Within transition-state theory on rev-vdW-DF2//r2SCAN+rVV10, the reaction MoO2(acac)* + H2 → MoHO2* + Hacac on MoO2(acac)2-exposed amorphous Ta2O5 (4.7 OH·nm⁻²) carrying O-MoO2(acac)* from reaction with O-H*, with Hacac released (surface cell area 1.27 nm², p = 10 Pa) (remark: not checked against measurements; one patch of a glass that a learned potential made; the precursor's own reaction is doubtful; the reference surface relaxed to a lower form; the slab has a lower form) is found to have a Arrhenius activation energy of the reaction from the adsorbed state (250 °C) of 1.32 eV, a log10 of the rate constant of the reaction from the adsorbed state in s⁻¹ (250 °C) of -1.5, a log10 of the reverse rate constant in s⁻¹ (250 °C) of 4.4, a Arrhenius activation energy of desorption of the gaseous product (250 °C) of 1.28 eV, a log10 of the rate constant of desorption of the gaseous product in s⁻¹ (250 °C) of 6.9 and a log10 of the reaction probability per collision (250 °C) of -14.7.

Within rev-vdW-DF2//r2SCAN+rVV10, the reaction Ru(PhEt)(Et-chd) → Ru(PhEt)* + Et-chd (Ru(PhEt)(Et-chd) = (1-ethyl-1,4-cyclohexadiene)(ethylbenzene)ruthenium) at a full inhibitor layer of (dimethylamino)trimethylsilane (bound by SiMe3(NMe2) + H* → SiC3H9* + C2H7N; 2.8 per nm²), less one molecule per cell, on amorphous SiO2 with 4.1 OH/nm² (lateral cell area: 1.45 nm²) (remark: not checked against measurements; from a constrained structure, not a true saddle; one patch of a glass that a learned potential made; the constraint may raise the top; the slab has a lower form; the true top may be higher) is found to have a transition-state energy (relative to the separated reactants) of 2.22 eV, an activation barrier (from the adsorbed state) of 3.00 eV and a shift of the transition-state energy by the inhibitor (inhibited less uninhibited surface, each at its best site) of 1.81 eV.

H2 adsorbed on a full inhibitor layer of 1,2,4-triazole (bound by triazole → C2H2N3* + ½ H2; 5.6 per nm²) on TiN(100) (clean surface) (lateral cell area: 1.78 nm²) was studied in r2SCAN+rVV10, where its change in the cell's dipole moment on adsorption (positive if its positive end points outward) equals 0.01 e Å, its change in work function on adsorption equals -0.01 eV, its zero-point correction to the adsorption energy equals 0.06 eV and its harmonic entropy of adsorption (250 °C, 1 bar) equals -72 J/(mol K).

Mo(C6H6)2 adsorbed on a full inhibitor layer of acetylacetone (enol) (bound by Hacac + NH2* → C5H7O2* + NH3; 3.4 per nm²) on amorphous Si3N4 with 4.3 NH2 and 4.3 NH per 100 Å² of surface (lateral cell area: 1.16 nm²) was studied in r2SCAN+rVV10 (remark: one patch of a glass that a learned potential made; the slab has a lower form), where its shortest distance from the molecule's H to an inhibitor's O equals 2.44 Å, its height of the precursor's Mo above the undisturbed layer's top heavy atom equals 2.6 Å and its net Bader charge of the adsorbed molecule equals 0.02 e.

Within transition-state theory on rev-vdW-DF2//r2SCAN+rVV10, the reaction [C6H5N]H* + Ru(EtCp)2 → [C6H5N]Ru(EtCp)* + EtCpH (Ru(EtCp)2 = bis(ethylcyclopentadienyl)ruthenium) at a full inhibitor layer of aniline (bound by aniline + OH* → C6H6N* + H2O; 4.3 per nm²), less one molecule per cell, on amorphous InGaZnO4 with 6.9 OH per nm² (1.16 nm² cell, gas at 10 Pa) (remark: not checked against measurements; a higher saddle may lie on the way; crowded by its periodic images; one patch of a glass that a learned potential made; the slab has a lower form; with estimated vibrations) is found to have a log10 of the net rate per site in s⁻¹, ignoring competing reactions (150 °C) of -40.6, a log10 of the net rate per site in s⁻¹, ignoring competing reactions (250 °C) of -33.2 and a log10 of the net rate per site in s⁻¹, ignoring competing reactions (350 °C) of -28.1.

Within r2SCAN+rVV10, the reaction Ru(tmm)(CO)3 → C7H5O3Ru* + H* (by C-H scission; Ru(tmm)(CO)3 = tricarbonyl(trimethylenemethane)ruthenium) at a full inhibitor layer of hexafluoroacetylacetone (enol) (bound by Hhfac → C5HO2F6* + ½ H2; 2.5 per nm²) on Ru(0001) (clean surface) (lateral cell area: 1.57 nm²) (remark: the inhibitors move aside, over an unknown barrier) is found to have a reacting C-H distance at the transition state of 1.61 Å, a reacting H-Ru distance at the transition state of 1.63 Å and a reacting C-Ru distance at the transition state of 2.07 Å.

Bis(cyclopentadienyl)ruthenium adsorbed on non-crystalline HfO2 with an areal fluorine density of 6.7 atoms nm⁻² (lateral cell area: 1.19 nm²) was studied in transition-state theory on rev-vdW-DF2//r2SCAN+rVV10 (remark: not checked against measurements; one patch of a glass that a learned potential made; the slab has a lower form), where its Arrhenius activation energy of molecular desorption (250 °C) equals 0.74 eV, its log10 of the rate constant of molecular desorption in s⁻¹ (150 °C) equals 7.9, its log10 of the rate constant of molecular desorption in s⁻¹ (250 °C) equals 9.6, its log10 of the rate constant of molecular desorption in s⁻¹ (350 °C) equals 10.8 and its log10 of the rate constant of molecular desorption in s⁻¹ (450 °C) equals 11.6.

Within rev-vdW-DF2//r2SCAN+rVV10, the reaction Ru(acac)3 → Ru(acac)2* + acac* (Ru(acac)3 = tris(acetylacetonato)ruthenium) on Co(0001) (clean surface) (lateral cell area: 1.47 nm²) (remark: r2SCAN+rVV10 missed its lab check on barriers; crowded by its periodic images; from a constrained structure, not a true saddle; the adsorbed molecule has a nearly broken bond) is found to have an activation barrier (from the adsorbed state) of 0.42 eV.

The reaction [C6H5N]H* + ZnEt2 → [C6H5N]ZnEt* + C2H6 (ZnEt2 = diethylzinc) at a full inhibitor layer of aniline (bound by aniline + OH* → C6H6N* + H2O; 4.5 per nm²), less one molecule per cell, on amorphous Al2O3 with 7.2 OH/nm² (surface cell area 1.11 nm², p = 10 Pa) was studied in transition-state theory on r2SCAN+rVV10 (remark: not checked against measurements; an unconfirmed saddle; crowded by its periodic images; one patch of a glass that a learned potential made; the separated products may be too high; the slab has a lower form; with estimated vibrations), where its log10 of the net rate per site in s⁻¹, ignoring competing reactions (150 °C) equals -11.3, its log10 of the net rate per site in s⁻¹, ignoring competing reactions (250 °C) equals -9.5 and its log10 of the net rate per site in s⁻¹, ignoring competing reactions (350 °C) equals -8.3.

Within rev-vdW-DF2//r2SCAN+rVV10, the reaction O-H* + Ru(tmm)(CO)3 → O-Ru(CO)3(tmm·H)* (Ru(tmm)(CO)3 = tricarbonyl(trimethylenemethane)ruthenium) at a full inhibitor layer of (dimethylamino)trimethylsilane (bound by SiMe3(NMe2) + H* → SiC3H9* + C2H7N; 2.8 per nm²), less one molecule per cell, on wurtzite-type CoO(0001) surface with a bridging OH coverage of 5.7 nm⁻² (model of the native oxide of Co) (lateral cell area: 1.40 nm²) (remark: not checked against measurements; this method nearly closes the oxide's gap) is found to have a transition-state energy (relative to the separated reactants) of 0.98 eV, an activation barrier (from the adsorbed state) of 1.62 eV, a shift of the transition-state energy by the inhibitor (inhibited less uninhibited surface, each at its best site) of 0.54 eV and a reaction energy (from the separated reactants to the adsorbed products) of -0.23 eV.

The reaction Mo(NMe2)3* + H2 → MoH(NMe2)2* + HNMe2 on Si(100)-(2×1), with one H on each dimer atom, carrying the product of Si-H* + Mo(NMe2)4 → Si-Mo(NMe2)3* + HNMe2 (surface cell area 1.18 nm², p = 10 Pa) was studied in transition-state theory on r2SCAN+rVV10 (remark: not checked against measurements; the precursor's own reaction is doubtful), where its Arrhenius activation energy of desorption of the gaseous product (250 °C) equals 0.49 eV, its log10 of the prefactor of desorption of the gaseous product in s⁻¹ (250 °C) equals 17.2 and its log10 of the rate constant of desorption of the gaseous product in s⁻¹ (250 °C) equals 12.5.

The reaction MoO2Cl2 → MoO2Cl* + Cl* at a full inhibitor layer of (dimethylamino)dimethyl(3,3,3-trifluoropropyl)silane (bound by SiMe2(C2H4CF3)(NMe2) → SiC7H15NF3* + ½ H2; 2.0 per nm²) on Mo(110) (clean surface) (lateral cell area: 1.54 nm²) was studied in r2SCAN+rVV10 (remark: not checked against measurements; other bonds change too; the inhibitors move aside, over an unknown barrier), where its reaction energy (from the separated reactants to the adsorbed products) equals -5.18 eV.

Within transition-state theory on HSE06-D3(BJ)//r2SCAN+rVV10, the reaction Ru(tmm)(CO)3 → Ru(tmm)(CO)2* + CO (Ru(tmm)(CO)3 = tricarbonyl(trimethylenemethane)ruthenium) on hexagonal-phase La2O3(0001) hydroxylated to 10.0 OH groups/nm² (surface cell area 1.20 nm², p = 10 Pa) (remark: r2SCAN+rVV10 missed its lab check on sticking probabilities; a lower path may exist; includes a rearrangement of the surface; other bonds change too; the slab has a lower form; the surface has many forms, and lower ones may exist; with estimated vibrations) is found to have a log10 of the net rate per site in s⁻¹, ignoring competing reactions (150 °C) of -9.8, a log10 of the net rate per site in s⁻¹, ignoring competing reactions (250 °C) of -8.2, a log10 of the net rate per site in s⁻¹, ignoring competing reactions (350 °C) of -7.1 and a log10 of the net rate per site in s⁻¹, ignoring competing reactions (450 °C) of -6.2.

Bis(ethylcyclopentadienyl)ruthenium adsorbed on a full inhibitor layer of acetic acid (bound by AcOH + OH* → C2H3O2* + H2O; 4.1 per nm²), less one molecule per cell, on Mo native oxide, modeled as a-MoO3 with 4.1 OH/nm² (lateral cell area: 1.46 nm²) was studied in transition-state theory on r2SCAN+rVV10 (remark: not checked against measurements; a structure isn't fully relaxed; one patch of a glass that a learned potential made; the reference layer relaxed to a lower form; with estimated vibrations), where its Arrhenius activation energy of molecular desorption (250 °C) equals 0.65 eV, its log10 of the prefactor of molecular desorption in s⁻¹ (250 °C) equals 18.2, its log10 of the rate constant of molecular desorption in s⁻¹ (150 °C) equals 10.5, its log10 of the rate constant of molecular desorption in s⁻¹ (250 °C) equals 12.0 and its log10 of the rate constant of molecular desorption in s⁻¹ (350 °C) equals 13.0.

Within transition-state theory on rev-vdW-DF2//r2SCAN+rVV10, HfCl4 adsorbed on a full inhibitor layer of acetone (bound by acetone → C3H5O* + ½ H2; 4.7 per nm²) on W(110) (clean surface) (surface cell area 1.48 nm², p = 10 Pa) (remark: not checked against measurements; the adsorbed precursor has a lower state, perhaps behind a barrier; with estimated vibrations) is found to have a log10 of the equilibrium fractional coverage by the intact molecule, ignoring reactions (250 °C) of -9.7.

The reaction Ru(EtCp)2 → Ru(EtCp)* + EtCp* (Ru(EtCp)2 = bis(ethylcyclopentadienyl)ruthenium) at a full inhibitor layer of (dimethylamino)trimethylsilane (bound by SiMe3(NMe2) → SiC5H14N* + ½ H2; 0.9 per nm²) on clean NiSi(010) (Pnma setting, b the shortest axis) (lateral cell area: 1.13 nm²) was studied in r2SCAN+rVV10 (remark: not checked against measurements; the slab has a lower form), where its reaction energy (from the separated reactants to the adsorbed products) equals -1.50 eV.

H2O adsorbed on a full inhibitor layer of bis(dimethylamino)dimethylsilane (bound by SiMe2(NMe2)2 → SiC6H17N2* + ½ H2; 1.2 per nm²) on Pt(111) (clean surface) (lateral cell area: 1.67 nm²) was studied in transition-state theory on optB88-vdW//r2SCAN+rVV10 (remark: r2SCAN+rVV10 missed its lab check on layers' densities and losses), where its Arrhenius activation energy of molecular desorption (250 °C) equals 0.41 eV, its log10 of the rate constant of molecular desorption in s⁻¹ (150 °C) equals 9.1, its log10 of the rate constant of molecular desorption in s⁻¹ (250 °C) equals 10.1, its log10 of the rate constant of molecular desorption in s⁻¹ (350 °C) equals 10.7 and its log10 of the rate constant of molecular desorption in s⁻¹ (450 °C) equals 11.2.

H2 adsorbed on amorphous WO3 with 4.1 OH per nm² (a model of tungsten's native oxide), carrying the product of O-H* + Ru(dmpd)2 → O-Ru(dmpd)* + Hdmpd (1.46 nm² cell, gas at 10 Pa) was studied in transition-state theory on r2SCAN+rVV10 (remark: not checked against measurements; one patch of a glass that a learned potential made; the precursor's own reaction is doubtful), where its log10 of the equilibrium fractional coverage by the intact molecule, ignoring reactions (250 °C) equals -6.1.

The reaction Ru(EtCp)2 → C14H17Ru* + H* (by C-H scission; Ru(EtCp)2 = bis(ethylcyclopentadienyl)ruthenium) at a full inhibitor layer of butanethiol (bound by BuSH → C4H9S* + H*; 2.5 per nm²) on TiC(100) (clean surface) (surface cell area 1.21 nm², p = 10 Pa) was studied in transition-state theory on optB88-vdW//r2SCAN+rVV10 (remark: not checked against measurements; an unconfirmed saddle; the product can fall back, so it assumes a further step that takes 1 s; with estimated vibrations), where its log10 of the net rate per site in s⁻¹, ignoring competing reactions (150 °C) equals -19.9, its log10 of the net rate per site in s⁻¹, ignoring competing reactions (250 °C) equals -18.6 and its log10 of the net rate per site in s⁻¹, ignoring competing reactions (350 °C) equals -17.8.

(2,4-dimethylpentadienyl)(ethylcyclopentadienyl)ruthenium adsorbed on a full inhibitor layer of acetylacetone (enol) (bound by Hacac → C5H7O2* + ½ H2; 2.7 per nm²), less one molecule per cell, on bare Cu(111) (1.48 nm² cell) was studied in rev-vdW-DF2//r2SCAN+rVV10 (remark: not checked against measurements), where its molecular adsorption energy (negative if bound) equals -0.93 eV.

Within r2SCAN+rVV10, butanethiol adsorbed on bare TaN(100) (cubic, distorted) (lateral cell area: 1.54 nm²) (remark: not checked against measurements; a structure isn't fully relaxed; the ideal slab's distortion is peculiar to this cell) is found to have a molecular adsorption energy (negative if bound) of -1.38 eV.

MoF6 adsorbed on H-capped germanium (100)-(2×1) surface, one H on each atom of the dimers (surface cell area 1.28 nm², p = 10 Pa) was studied in transition-state theory on optB88-vdW//r2SCAN+rVV10 (remark: not checked against measurements; an electron probably moves on adsorption), where its log10 of the equilibrium fractional coverage by the intact molecule, ignoring reactions (250 °C) equals -3.4.

The reaction MoOF3* + H2 → MoHOF2* + HF on AlN(0001) terminated by 75% Al-NH2 and 25% Al-NH3, following the surface step N-H(s) + MoOF4 → N-MoOF3(s) + HF (surface cell area 1.00 nm², p = 10 Pa) was studied in transition-state theory on r2SCAN+rVV10 (remark: not checked against measurements; the polar slab has an unscreened field; the precursor's own reaction is doubtful; the reference surface relaxed to a lower form), where its log10 of the net rate per site in s⁻¹, ignoring competing reactions (150 °C) equals -14.2, its log10 of the net rate per site in s⁻¹, ignoring competing reactions (250 °C) equals -10.7, its log10 of the net rate per site in s⁻¹, ignoring competing reactions (350 °C) equals -8.6 and its log10 of the net rate per site in s⁻¹, ignoring competing reactions (450 °C) equals -7.0.

Within transition-state theory on r2SCAN+rVV10, the reaction Zr(NMe2)4 → Zr(NMe2)3* + NMe2* (Zr(NMe2)4 = tetrakis(dimethylamido)zirconium) at a full inhibitor layer of butanethiol (bound by BuSH + OH* → C4H9S* + H2O; 3.0 per nm²), less one molecule per cell, on hydroxylated (-111) surface of monoclinic ZrO2, with 4.5 bridging OH groups per nm² (surface cell area 1.33 nm², p = 10 Pa) (remark: not checked against measurements; a lower path may exist; from a constrained structure, not a true saddle; the rate leaves out the wait in a deeper state, so may be far too fast; the top may be a constrained point on the way into the layer; the top of the way in, as none of the reaction's own was located; with estimated vibrations) is found to have a log10 of the prefactor of the reaction from the adsorbed state in s⁻¹ (250 °C) of 13.5 and a log10 of the rate constant of the reaction from the adsorbed state in s⁻¹ (250 °C) of 5.9.